Calculated properties

With HSE06, we obtain for a 2D sheet of AgBr a calculated band gap of 3.09 eV.
With PBEsol, we obtain for Ti2WMoAl12 [I4/mmm] (at 9 GPa) a calculated band gap of 0.00 eV.
Calculations on ordered GeHf0.5Ti0.5O3 [P4/mmm, No. 123] (lattice fixed to that of Sn2HfTiO6) with HSE06 yield a calculated band gap of 2.19 eV.
With PBEsol+D3(BJ), we obtain for ordered AlP0.5As0.5 [P3m1, No. 156] a calculated band gap of 1.56 eV.